Simulation summary

## AgNaS (Cmcm)
GGA-PBEsol results
average electron effective mass: 0.41 m_e